First-principles data

## Rh$_4$La$_8$Ca (C2/m)
r2SCAN results
EFG V$_{zz}$ (Ca): 1.07 ×10²¹ V/m²
quadrupole asymmetry parameter for calcium: 0.57
Ca NQCC (absolute value): 1.06 MHz
highest ν$_{NQR}$(Ca): 0.219 MHz

## AgTlKCl$_3$ (P2$_1$/m)
r2SCAN+rVV10 results
EFG V$_{zz}$ (Ag): -2.80 ×10²¹ V/m²
quadrupole asymmetry parameter for silver: 0.25